Simulation summary

[RPBE] V4AlC3 MAX phase (P63/mmc), (10-10) surface (remark: on (10−10), next to Al and V): dissociation barrier of adsorbed N2 (RPBE) = 0.88 eV, Ea(N2(g) dissociative adsorption, RPBE) = 0.53 eV, RPBE energy of N2 fragments coadsorbed on neighboring sites = -1.37 eV, DFT-RPBE transition state energy for dissociative chemisorption of N2 = 0.527 eV